When Mg2CdSeS2 in Cmc21 is calculated with r2SCAN, the net spin moment is 0.00 Bohr magnetons per atom. We ran r²SCAN+rVV10 on HfSBr in Pmmn and found that its G is 30 GPa and its E-modulus is 72 GPa. When NiVF6 in R-3 is calculated with r²SCAN+U, the fraction of the positive contribution to thermal expansion canceled by modes with negative Grüneisen parameters at 300 K (r2SCAN+U) is 0.00 %, the fully quasiharmonic direction-averaged coefficient of linear thermal expansion at 300 K (r²SCAN+U) is 24.6 ppm/°C, the highest linear CTE in any direction (r2SCAN+U, 300 K) is 39.1 ppm/°C, the lowest principal coefficient of thermal expansion at 300 K from r2SCAN+U is -2.7 ppm/°C and the thermal expansion coefficient along the axis of lowest expansion at 300 K (r2SCAN+U) is -2.7 ppm/°C. We ran r²SCAN+rVV10 on InTe in P63/mmc and found that its largest principal value of the r2SCAN BTE lattice thermal conductivity tensor at 300 K is 7.73 W m⁻¹ K⁻¹. When the (107) surface plane of Ba2Zn in I4/mmm is calculated with r²SCAN+rVV10, the WF is 2.51 eV. When orthorhombic SrCuO2 is calculated with Boltzmann equation in r²SCAN+U, the relative contribution of phonon coherences to the lattice thermal conductivity at 300 K (BTE, r2SCAN+U) is 3.67 % and the mean phonon Γ/ω at 300 K (r2SCAN+U BTE) is 2.20 %. We ran r2SCAN on GdAgTe2 in P-421m (temperature: 300, grain: 20) (remark: without scattering by spins) and found that its largest principal value of the r2SCAN BTE lattice thermal conductivity tensor at 300 K is 0.98 W m⁻¹ K⁻¹, its isotope-pure κph at T = 300 K, averaged over directions (BTE, r2SCAN) is 0.98 W m⁻¹ K⁻¹, its lattice thermal conductivity κa at 300 K from r2SCAN BTE calculations is 0.98 W m⁻¹ K⁻¹, its r2SCAN lattice thermal conductivity κL in the b direction at 300 K from the phonon Boltzmann equation is 0.98 W m⁻¹ K⁻¹ and its lattice thermal conductivity κL in the c direction at 300 K from the phonon BTE with the r2SCAN functional is 0.97 W m⁻¹ K⁻¹. We ran the Bethe-Salpeter equation for an X-ray absorption spectrum (on r²SCAN's bands) on Ge3As2O9 in P63/m (remark: at one of O's 2 sites) and found that its Bethe–Salpeter O 1s photoabsorption cross section at the lowest-energy peak is 2.15 Mb. When YNi7O12 in Im-3 is calculated with Meep, on r²SCAN, the extinction ratio of the wire grid at 193 nm is 10.9 dB and the transmittance of the wire-grid polariser at a wavelength of 193 nm is 29 %. We ran r²SCAN+rVV10 on LaC in I4/mmm and found that its cell volume per atom is 20.2 A^3/atom. We ran G₀W₀@r²SCAN on SrTa4O6 in P4/mmm and found that its band narrowing at EF from r2SCAN to G0W0 is -1 %, its G0W0 occupied bandwidth (r2SCAN starting point) is 10.10 eV and its G_0W_0(r²SCAN) QP spectral weight Z at the Fermi energy is 0.662. When ThRhGa in P-62m is calculated with anisotropic Eliashberg theory in r²SCAN, the superconducting transition temperature from anisotropic Eliashberg theory with the r2SCAN functional is 0.6 K. We ran r2SCAN on the (100) surface of ScNbO4 in Cmmm and found that its surface energy per unit area is 0.66 J/m². When CuIn2PS2 in I-4m2 (temperature: 300) is calculated with HSE06, the κL along c at 300 K (HSE06, phonon BTE) is 7.24 W m⁻¹ K⁻¹. We ran r2SCAN on the (312) surface plane of ZrW7 in P4/mmm and found that its WF is 4.04 eV. We ran r²SCANh on α-RbN3 and found that its net spin moment is 0.00 Bohr magnetons per atom.